Crystal & Symmetry & Theory & Result \\
\hline
tetragonal SrMgAg & #129 & PET-OMAD-S (machine-learned potential) & formation energy -0.2 eV per atom \\
rhombohedral Sr3GeN3 & #148 & HSE & volume 19 Å³ per atom \\